| Compound | Symmetry | Method | Formation energy [eV/atom] |
|---|---|---|---|
| Al<sub>3</sub>Zn | #221 | DFT-r2SCAN | 0.04 |
| C<sub>14</sub>H<sub>16</sub>N<sub>2</sub>O<sub>3</sub>S | #7 | r2SCAN+rVV10 | -0.20 |
| NaCuPaS3 | Cmcm | DFT-r2SCAN | -1.45 |
| AgPd<sub>6</sub>Mn<sub>5</sub> | #71 | DFT-r2SCAN | -0.48 |